Crystal; Case; Method; Length of the breaking N-H bond in the transition state [angstrom]; Magnitude of the imaginary vibrational wavenumber at the saddle point, slab kept rigid [1/cm]; net Bader charge of the adsorbate at the transition state [e]; Zero-point energy correction to the forward activation energy [eV]
N2H4* dissociation to NH2NH* + H* on F/Ir(211) with 12.8 F atoms/nm²; in-plane cell area 1.09 nm²; rev-vdW-DF2; 1.74; 366; 0.22; -0.24